Al2U3Si3 (I4cm, tetragonal) / r2SCAN / largest sphere-integrated spin magnetic moment 2.33 Bohr magnetons / avg. spin splitting (VBM − 1 eV to VBM) 0.036 eV / average spin splitting within 1 eV above the conduction band minimum 0.043 eV / maximum current spin polarization 15 % / ΔE (lowest non-altermagnetic order minus lowest altermagnetic order) 0.1 meV per magnetic atom
MnCr5 (C2/m, monoclinic) / r2SCAN / largest sphere-integrated spin magnetic moment 3.49 Bohr magnetons
MnCuLiCl4 (Imma, orthorhombic) / r2SCAN+U / largest sphere-integrated spin magnetic moment 4.47 Bohr magnetons / ΔE (lowest non-altermagnetic order minus lowest altermagnetic order) -2.1 meV per magnetic atom
AlTi2Sc (Cmcm, orthorhombic) / r2SCAN / largest sphere-integrated spin magnetic moment 1.01 Bohr magnetons
Pt12MnTi3 (P4/mmm, tetragonal) / r2SCAN / largest sphere-integrated spin magnetic moment 4.23 Bohr magnetons
ZnAuTi2 (P4/mmm, tetragonal) / r2SCAN / largest sphere-integrated spin magnetic moment 0.78 Bohr magnetons
InPdLa2O6 (P21/c, monoclinic) / r2SCAN / largest sphere-integrated spin magnetic moment 0.54 Bohr magnetons / ΔE (lowest non-altermagnetic order minus lowest altermagnetic order) -12 meV per magnetic atom
GdFe3(BO3)4 (P3121) / r2SCAN+U / largest sphere-integrated spin magnetic moment 6.90 Bohr magnetons
Cs2Co3N24 (P21/c, monoclinic) / r2SCAN / largest sphere-integrated spin magnetic moment 2.44 Bohr magnetons / avg. spin splitting (VBM − 1 eV to VBM) 0.007 eV / average spin splitting within 1 eV above the conduction band minimum 0.003 eV / ΔE (lowest non-altermagnetic order minus lowest altermagnetic order) 0.0 meV per magnetic atom
CuMg14ZnO16 (Pmmm) / r2SCAN+U / largest sphere-integrated spin magnetic moment 0.67 Bohr magnetons
Fe2KRbI8 (C2/m, monoclinic) / r2SCAN+U+rVV10 / largest sphere-integrated spin magnetic moment 3.83 Bohr magnetons
VIn3Tl3Br8 (R-3m, rhombohedral) / r2SCAN+U+rVV10 / largest sphere-integrated spin magnetic moment 2.62 Bohr magnetons
FeMo5Nb6 (Immm, orthorhombic) / r2SCAN / largest sphere-integrated spin magnetic moment 2.19 Bohr magnetons
Co6HfLaB4 (Pmmm, orthorhombic) / r2SCAN / largest sphere-integrated spin magnetic moment 0.66 Bohr magnetons
KNiPO4 (R-3) / r2SCAN+U / largest sphere-integrated spin magnetic moment 1.72 Bohr magnetons
CmI3 (R-3) / r2SCAN+rVV10 / largest sphere-integrated spin magnetic moment 6.82 Bohr magnetons